Relaxed structures from a DFT study of V on Si's site at the Si core of the 30° Shockley partial in SiC (F-43m)

They can include metastable forms and reference structures, such as a clean host or a free molecule. Learned potentials proposed many of the starting structures, and made any amorphous part.

The defect in the dipole's cell (C288Si287V, net moment 1 μB), relaxed in r2SCAN:
576
Lattice="16.4965 -15.1155 0.7512 15.6266 15.1155 -0.6638 0 0 12.3218" pbc="T T T"
C 9.608 7.23 -0.272
Si 20.341 5.346 -0.162
C 20.322 7.225 -0.171
Si 11.404 7.854 -0.188
Si 22.092 7.862 -0.229
C 11.423 9.749 -0.168
Si 13.272 2.825 -0.089
Si 18.619 2.83 -0.073
C 13.222 4.711 -0.14
C 18.573 4.713 -0.12
Si 15.003 5.337 -0.119
C 14.986 7.224 -0.131
Si 16.767 7.85 -0.127
C 16.771 9.736 -0.103
Si 13.219 10.371 -0.107
Si 18.548 10.361 -0.123
C 18.569 12.247 -0.072
Si 11.667 0.3 0.041
Si 16.935 0.311 0.035
C 16.854 2.197 -0.05
C 13.268 12.262 -0.038
Si 15.068 12.898 -0.019
C 9.974 -0.362 0.115
Si 9.988 -2.252 0.228
Si 20.633 -2.188 0.183
C 22.52 -5.333 0.319
C 24.322 -2.76 0.335
Si 8.252 -4.815 0.365
Si 24.315 -4.682 0.388
C 8.273 -2.994 0.359
C 6.462 -5.39 0.451
Si 4.706 -2.234 0.547
Si 26.148 -2.173 0.653
C 4.735 -0.337 0.657
Si 3.048 0.319 0.743
C 31.684 -0.321 0.842
Si 29.93 0.319 0.893
C 3.238 2.21 0.913
C 26.305 -0.281 0.96
Si 5.059 2.82 0.974
C 24.817 2.327 1.115
Si 26.557 2.898 1.1
C 5.099 4.713 1.058
C 26.557 4.769 1.158
Si 6.904 5.319 1.19
Si 8.708 7.872 1.242
C 7.368 -0.502 1.259
C 8.785 2.145 1.317
C 10.525 4.702 1.329
Si 22.999 5.381 1.288
C 22.984 7.256 1.289
Si 10.565 2.81 1.385
Si 21.285 2.847 1.415
C 15.903 4.71 1.429
C 21.238 4.727 1.37
Si 12.313 5.334 1.383
Si 17.678 5.338 1.42
C 12.304 7.226 1.366
C 17.657 7.223 1.409
Si 19.433 7.849 1.38
Si 14.092 7.852 1.406
C 14.105 9.742 1.432
C 19.43 9.73 1.399
Si 15.892 10.369 1.447
C 23.095 -0.31 1.502
C 14.18 2.195 1.475
C 19.521 2.203 1.473
Si 15.951 2.825 1.477
C 15.933 12.26 1.508
Si 17.72 12.894 1.496
C 12.524 -0.325 1.62
C 17.843 -0.319 1.586
Si 9 0.269 1.571
Si 14.278 0.31 1.584
Si 19.6 0.317 1.558
Si 24.723 0.555 1.565
C 14.404 -12.901 1.688
Si 16.188 -12.271 1.669
C 16.233 -10.381 1.729
Si 18.02 -9.755 1.741
Si 16.22 -4.719 1.738
C 16.172 -2.834 1.689
Si 12.608 -2.209 1.706
Si 17.941 -2.204 1.686
Si 12.698 -9.733 1.773
C 12.695 -7.853 1.793
C 18.033 -7.864 1.764
Si 14.467 -7.23 1.763
Si 19.82 -7.239 1.8
C 14.447 -5.346 1.752
C 19.811 -5.348 1.782
Si 10.887 -4.734 1.815
Si 21.598 -4.714 1.831
C 10.854 -2.852 1.78
C 21.557 -2.825 1.767
Si 7.358 -2.304 1.84
Si 23.335 -2.161 1.787
C 23.416 -7.886 1.92
Si 9.137 -7.248 1.894
C 9.125 -5.379 1.907
C 25.22 -5.331 1.965
Si 5.576 -4.764 2.008
C 5.589 -2.893 2.036
Si 27.025 -4.726 2.112
Si 5.797 0.274 2.113
C 27.064 -2.833 2.187
Si 28.883 -2.215 2.261
C 2.19 -0.326 2.276
Si 0.443 0.315 2.325
C 29.028 -0.32 2.413
Si 27.298 0.328 2.498
C 5.989 2.154 2.504
C 27.374 2.229 2.638
Si 25.671 5.384 2.725
Si 7.816 2.744 2.78
V 23.959 2.835 2.816
C 7.813 4.664 2.767
C 23.896 4.819 2.803
Si 9.606 5.321 2.842
C 9.608 7.229 2.809
Si 22.097 7.863 2.849
C 13.219 4.707 2.94
Si 20.344 5.347 2.916
C 14.987 7.224 2.949
C 20.324 7.228 2.908
Si 11.403 7.855 2.893
C 11.42 9.752 2.913
C 11.482 2.184 2.968
C 16.855 2.197 3.028
C 22.103 2.174 2.98
Si 13.265 2.819 2.993
Si 18.619 2.829 3.007
C 18.574 4.714 2.959
Si 15.002 5.336 2.961
Si 16.769 7.851 2.953
C 16.777 9.74 2.976
Si 13.216 10.372 2.974
Si 18.558 10.366 2.957
C 13.259 12.264 3.045
C 18.6 12.258 3.006
C 15.19 -0.321 3.13
C 20.471 -0.333 3.126
Si 11.583 0.302 3.134
Si 16.943 0.311 3.112
Si 22.204 0.31 3.052
Si 15.057 12.898 3.063
C 17.061 -12.904 3.199
Si 13.531 -12.262 3.248
Si 18.857 -12.275 3.211
C 13.51 -2.839 3.245
Si 15.27 -2.206 3.217
C 9.79 -0.343 3.216
C 13.569 -10.374 3.3
C 18.906 -10.384 3.282
Si 20.703 -9.763 3.338
Si 15.349 -9.749 3.278
C 15.355 -7.861 3.3
Si 11.806 -7.232 3.346
Si 17.136 -7.236 3.301
C 11.788 -5.355 3.339
C 17.118 -5.35 3.288
Si 13.553 -4.722 3.293
Si 18.899 -4.724 3.305
C 18.848 -2.841 3.251
Si 9.943 -2.22 3.313
Si 20.621 -2.207 3.268
C 10.041 -7.863 3.405
C 20.722 -7.866 3.355
Si 22.516 -7.24 3.432
C 22.521 -5.331 3.4
C 24.328 -2.753 3.412
C 6.456 -5.376 3.532
Si 8.217 -4.737 3.451
Si 24.317 -4.68 3.468
C 8.179 -2.819 3.451
Si 4.767 -2.243 3.622
Si 26.173 -2.186 3.725
C 4.947 -0.35 3.713
Si 3.147 0.303 3.805
C 31.654 -0.322 3.928
C 26.399 -0.311 4.026
Si 29.906 0.319 3.984
Si 24.752 0.543 3.99
C 3.262 2.198 3.986
Si 5.074 2.81 4.047
C 5.105 4.708 4.131
Si 26.547 2.908 4.224
C 26.554 4.772 4.251
Si 6.907 5.318 4.267
Si 8.708 7.873 4.322
C 8.751 2.127 4.417
C 10.517 4.693 4.412
C 21.232 4.726 4.449
Si 22.997 5.372 4.364
C 12.302 7.223 4.445
C 22.984 7.248 4.372
C 24.805 2.309 4.473
Si 10.551 2.796 4.473
Si 21.253 2.844 4.501
C 15.903 4.71 4.509
Si 12.31 5.33 4.464
Si 17.677 5.338 4.499
C 17.657 7.221 4.489
Si 14.091 7.85 4.486
Si 19.432 7.847 4.46
C 14.105 9.741 4.51
C 19.428 9.727 4.482
Si 15.893 10.368 4.525
C 23.186 -0.283 4.6
Si 14.282 0.309 4.646
Si 19.582 0.315 4.646
C 14.181 2.195 4.552
C 19.497 2.201 4.561
Si 15.951 2.824 4.556
C 15.935 12.259 4.582
Si 17.722 12.895 4.567
Si 16.182 -12.27 4.75
C 12.531 -0.328 4.668
C 17.831 -0.322 4.672
C 14.395 -12.901 4.77
C 16.23 -10.38 4.81
Si 18.017 -9.752 4.822
C 18.032 -7.862 4.845
Si 14.466 -7.23 4.846
C 14.445 -5.347 4.835
Si 16.218 -4.72 4.821
C 10.855 -2.858 4.835
C 16.169 -2.836 4.772
C 21.571 -2.815 4.847
Si 12.608 -2.213 4.773
Si 17.936 -2.206 4.768
Si 8.928 0.261 4.822
Si 12.697 -9.732 4.86
C 12.694 -7.853 4.878
Si 19.821 -7.236 4.882
C 19.813 -5.344 4.863
Si 10.888 -4.739 4.881
Si 21.603 -4.708 4.912
Si 23.36 -2.147 4.877
C 23.416 -7.886 4.999
Si 9.136 -7.254 4.952
C 9.125 -5.386 4.952
C 25.218 -5.33 5.046
Si 5.573 -4.77 5.098
C 5.576 -2.902 5.148
Si 7.336 -2.297 5.101
Si 27.022 -4.725 5.196
C 27.057 -2.829 5.278
Si 28.875 -2.209 5.348
C 2.202 -0.324 5.32
Si 0.45 0.315 5.381
Si 5.721 0.29 5.366
C 28.997 -0.314 5.512
Si 27.241 0.342 5.596
C 5.957 2.178 5.603
C 7.34 -0.49 5.681
C 27.387 2.233 5.732
C 7.808 4.673 5.849
Si 25.654 5.389 5.811
Si 7.798 2.759 5.871
Si 23.878 2.921 5.94
C 23.876 4.786 5.897
Si 9.605 5.322 5.923
C 9.608 7.23 5.889
Si 22.092 7.857 5.928
C 11.499 2.185 6.046
C 22.15 2.226 6.034
C 13.222 4.711 6.02
C 18.57 4.713 6.041
Si 15.003 5.337 6.041
Si 20.339 5.346 5.996
C 14.986 7.224 6.03
C 20.321 7.225 5.989
Si 16.767 7.85 6.033
Si 11.404 7.855 5.972
C 11.422 9.75 5.992
Si 18.548 10.361 6.037
Si 22.25 0.344 6.111
C 16.846 2.196 6.112
Si 13.271 2.825 6.071
Si 18.608 2.829 6.09
C 16.771 9.736 6.057
Si 13.219 10.372 6.053
C 18.569 12.247 6.088
C 13.267 12.263 6.121
Si 15.067 12.898 6.141
C 15.171 -0.321 6.213
C 20.498 -0.306 6.188
Si 11.666 0.3 6.202
Si 16.932 0.31 6.195
C 17.064 -12.904 6.272
Si 13.535 -12.263 6.335
Si 18.862 -12.276 6.285
C 13.499 -2.836 6.327
C 18.855 -2.832 6.33
Si 15.263 -2.206 6.298
Si 20.63 -2.19 6.343
C 9.973 -0.363 6.276
C 13.571 -10.375 6.383
C 18.908 -10.385 6.357
Si 20.705 -9.768 6.415
Si 15.349 -9.748 6.361
C 15.357 -7.861 6.382
C 20.722 -7.869 6.434
Si 11.797 -7.231 6.428
Si 17.137 -7.234 6.382
C 11.776 -5.351 6.421
C 17.122 -5.347 6.368
Si 13.546 -4.721 6.374
Si 18.902 -4.719 6.385
Si 9.987 -2.253 6.389
C 10.023 -7.853 6.488
Si 22.516 -7.242 6.512
C 22.519 -5.334 6.481
Si 8.252 -4.817 6.524
C 8.272 -2.996 6.519
C 24.319 -2.761 6.497
C 6.463 -5.393 6.611
Si 24.314 -4.682 6.55
Si 4.706 -2.235 6.707
Si 26.147 -2.171 6.812
C 4.735 -0.338 6.817
Si 3.049 0.318 6.903
C 31.681 -0.321 7.001
C 26.3 -0.281 7.11
Si 29.927 0.318 7.052
C 3.239 2.21 7.073
Si 5.059 2.82 7.134
C 5.099 4.714 7.219
Si 26.522 2.897 7.297
C 26.545 4.767 7.327
C 7.368 -0.502 7.419
C 24.75 2.353 7.441
Si 6.905 5.319 7.351
Si 22.989 5.397 7.449
Si 8.708 7.873 7.403
C 8.785 2.145 7.478
Si 10.565 2.81 7.546
C 10.525 4.702 7.49
C 21.232 4.731 7.53
Si 12.313 5.335 7.543
C 12.304 7.226 7.526
C 22.981 7.261 7.455
Si 19.432 7.85 7.54
C 14.177 2.195 7.637
C 19.509 2.205 7.635
Si 15.947 2.825 7.639
Si 21.262 2.847 7.573
C 15.902 4.711 7.59
Si 17.676 5.339 7.58
C 17.657 7.223 7.569
Si 14.092 7.852 7.567
C 14.105 9.742 7.592
C 19.43 9.731 7.559
Si 15.892 10.369 7.608
C 17.842 -0.319 7.748
C 23.085 -0.308 7.655
Si 9 0.269 7.731
Si 14.278 0.309 7.746
Si 19.597 0.32 7.717
C 15.933 12.26 7.668
Si 17.72 12.894 7.656
C 14.407 -12.902 7.849
Si 16.189 -12.272 7.83
Si 17.941 -2.203 7.847
C 12.523 -0.325 7.781
Si 24.724 0.531 7.755
C 16.234 -10.381 7.89
Si 18.02 -9.754 7.902
Si 12.691 -9.736 7.938
C 18.033 -7.864 7.925
Si 14.465 -7.231 7.925
C 14.446 -5.347 7.913
C 19.811 -5.347 7.943
Si 16.219 -4.719 7.9
C 10.854 -2.853 7.941
C 16.171 -2.834 7.85
C 21.556 -2.823 7.927
Si 12.608 -2.21 7.867
Si 23.332 -2.158 7.949
C 12.691 -7.856 7.956
Si 19.82 -7.238 7.962
Si 10.887 -4.734 7.976
Si 21.597 -4.712 7.992
Si 7.358 -2.304 8
C 23.416 -7.885 8.081
Si 9.134 -7.246 8.055
C 9.124 -5.378 8.068
C 25.22 -5.33 8.126
Si 5.575 -4.764 8.167
C 5.589 -2.892 8.196
Si 27.025 -4.724 8.272
C 27.065 -2.83 8.347
Si 5.798 0.273 8.274
Si 28.884 -2.215 8.422
C 2.19 -0.326 8.436
Si 0.443 0.315 8.485
C 29.03 -0.321 8.572
Si 27.298 0.327 8.66
C 5.989 2.154 8.665
C 27.385 2.226 8.799
Si 7.817 2.744 8.941
C 7.814 4.664 8.928
Si 25.66 5.389 8.89
Si 23.886 2.958 8.985
C 23.873 4.809 8.975
Si 9.607 5.321 9.003
C 9.608 7.229 8.97
Si 22.092 7.872 9.011
C 11.481 2.184 9.129
C 22.16 2.228 9.11
C 13.219 4.707 9.102
C 18.572 4.716 9.12
Si 15.002 5.336 9.123
Si 20.34 5.351 9.077
C 14.987 7.224 9.11
C 20.322 7.232 9.069
Si 11.403 7.856 9.053
Si 16.769 7.851 9.114
C 16.777 9.74 9.137
C 11.42 9.753 9.074
Si 13.216 10.372 9.135
Si 18.558 10.367 9.117
Si 22.222 0.335 9.207
C 16.853 2.198 9.19
Si 13.264 2.819 9.155
Si 18.615 2.832 9.168
C 13.259 12.264 9.206
C 18.6 12.258 9.167
Si 15.058 12.897 9.223
C 15.19 -0.32 9.291
C 20.486 -0.309 9.285
Si 11.583 0.302 9.295
Si 16.944 0.312 9.274
C 17.065 -12.904 9.358
Si 13.534 -12.264 9.408
Si 18.859 -12.275 9.371
C 18.908 -10.383 9.443
Si 15.349 -9.748 9.439
C 17.121 -5.346 9.449
C 13.51 -2.84 9.406
C 18.854 -2.832 9.412
Si 15.271 -2.205 9.378
Si 20.628 -2.193 9.428
C 9.79 -0.343 9.377
C 13.57 -10.375 9.46
Si 20.703 -9.763 9.499
C 15.356 -7.86 9.461
C 20.722 -7.865 9.516
Si 11.802 -7.234 9.508
Si 17.137 -7.234 9.462
C 11.786 -5.356 9.501
Si 13.552 -4.722 9.454
Si 18.902 -4.719 9.466
Si 9.943 -2.219 9.474
C 10.032 -7.863 9.568
Si 22.517 -7.238 9.593
C 22.522 -5.329 9.56
Si 8.217 -4.734 9.612
Si 24.318 -4.676 9.629
C 8.179 -2.817 9.612
C 24.331 -2.748 9.573
C 6.454 -5.37 9.693
Si 4.767 -2.243 9.783
Si 26.179 -2.182 9.891
C 4.947 -0.349 9.874
Si 3.147 0.303 9.966
C 31.656 -0.323 10.088
Si 29.909 0.319 10.144
Si 24.775 0.53 10.115
C 3.262 2.198 10.147
C 26.421 -0.314 10.206
Si 5.074 2.81 10.208
C 5.105 4.709 10.291
Si 26.542 2.905 10.37
C 26.554 4.773 10.406
Si 6.907 5.318 10.427
C 24.785 2.349 10.476
Si 22.989 5.4 10.531
C 22.98 7.264 10.533
Si 8.708 7.874 10.482
C 8.75 2.127 10.578
Si 10.551 2.796 10.634
C 10.517 4.693 10.573
C 21.232 4.732 10.609
Si 12.31 5.33 10.625
C 12.302 7.223 10.606
Si 19.431 7.849 10.622
Si 14.092 7.85 10.647
C 19.427 9.728 10.644
C 14.182 2.195 10.714
C 19.51 2.206 10.713
Si 15.952 2.825 10.718
Si 21.263 2.849 10.651
C 15.903 4.711 10.671
Si 17.677 5.339 10.661
C 17.657 7.222 10.65
C 14.106 9.741 10.672
Si 15.893 10.369 10.687
C 15.935 12.259 10.743
Si 17.723 12.895 10.728
C 12.531 -0.327 10.829
C 17.837 -0.318 10.833
C 23.199 -0.27 10.762
Si 14.283 0.309 10.807
Si 19.589 0.321 10.808
C 14.406 -12.901 10.925
Si 16.187 -12.27 10.908
C 16.171 -2.833 10.933
Si 12.609 -2.212 10.934
Si 17.94 -2.202 10.93
C 16.233 -10.379 10.969
Si 18.019 -9.75 10.982
Si 12.697 -9.732 11.018
C 12.694 -7.853 11.038
C 18.034 -7.86 11.006
Si 14.467 -7.229 11.007
Si 19.822 -7.234 11.042
C 14.446 -5.346 10.996
C 19.816 -5.341 11.023
Si 10.888 -4.737 11.042
Si 16.22 -4.718 10.982
C 10.855 -2.857 10.996
C 21.574 -2.808 11.007
Si 23.363 -2.138 11.035
Si 8.928 0.262 10.984
Si 9.135 -7.247 11.116
C 9.125 -5.381 11.114
Si 21.605 -4.704 11.072
C 23.417 -7.886 11.159
C 25.219 -5.329 11.207
Si 5.572 -4.767 11.261
C 5.576 -2.9 11.31
Si 7.336 -2.296 11.262
Si 27.024 -4.725 11.358
C 27.06 -2.831 11.442
Si 28.878 -2.209 11.511
C 2.202 -0.324 11.481
Si 0.451 0.315 11.542
Si 5.72 0.291 11.527
C 29.008 -0.316 11.677
C 7.34 -0.49 11.842
Si 27.255 0.341 11.76
C 5.956 2.178 11.764
C 27.405 2.232 11.868
Si 7.797 2.759 12.033
Si 23.894 2.921 12.011
C 7.808 4.673 12.01
C 23.88 4.788 12.041
Si 25.659 5.391 11.966
Si 9.604 5.322 12.084
C 11.499 2.186 12.207
C 22.163 2.23 12.181
Si 22.261 0.347 12.27
C 17.065 -12.904 12.434
Si 18.862 -12.276 12.447
C 15.174 -0.319 12.374
C 20.506 -0.303 12.35
Si 13.544 -12.263 12.484
C 13.575 -10.374 12.54
C 18.909 -10.384 12.518
Si 15.352 -9.747 12.519
C 15.359 -7.86 12.541
Si 17.138 -7.233 12.542
C 17.123 -5.345 12.529
Si 13.547 -4.719 12.535
Si 18.904 -4.717 12.546
C 13.5 -2.835 12.487
C 18.858 -2.83 12.491
Si 15.264 -2.204 12.459
Si 20.705 -9.767 12.576
C 10.025 -7.851 12.648
C 20.723 -7.869 12.595
Si 11.799 -7.23 12.589
C 11.777 -5.349 12.582
Si 22.517 -7.242 12.672
